interstitial O at the asymmetric 52.2° grain boundary (3 -4 0)/(2 -11 10) (Σ75) in fcc Cu (site ranked 50 of 96 from the most stable by a learned potential, 1.04 solute atoms per nm²) was studied in LAK + Landauer transport (remark: the same calculation in r2SCAN missed its lab check on pure metals' clean boundaries), where its specific resistance added to the clean boundary's equals 0.123 fΩ m², its specific resistance equals 0.325 fΩ m², its mean electron reflection probability equals 27.5 % and its Landauer conductance per area equals 0.8456 ×10¹⁵ S/m².
Ru at the Σ13 (431)[-111] symmetric tilt grain boundary in bcc Mo (substituting for Mo, 0.99 solute atoms per nm²) was studied in LAK + Landauer transport (remark: the same calculation in r2SCAN missed its lab check on pure metals' clean boundaries; may not be converged), where its specific resistance added to the clean boundary's equals -0.001 fΩ m², its specific resistance equals 0.862 fΩ m², its mean electron reflection probability equals 49.6 % and its Landauer conductance per area equals 0.5750 ×10¹⁵ S/m².
F interstitial at the asymmetric 70° (10 -6 -4 1)/(8 -6 -2 -9) grain boundary in hcp Ru (MLFF-screened site, rank 26 out of 79 counting from the most stable, areal solute concentration 0.99 atoms/nm²) was studied in r2SCAN + Landauer transport (remark: this method missed its lab check on pure metals' clean boundaries; it moved off that site as it relaxed), where its specific resistance added to the clean boundary's equals 0.095 fΩ m², its specific resistance equals 0.855 fΩ m², its mean electron reflection probability (incident from the (10 -6 -4 1) grain) equals 54.7 %, its mean electron reflection probability (incident from the (8 -6 -2 -9) grain) equals 60.2 % and its Landauer conductance per area equals 0.6717 ×10¹⁵ S/m².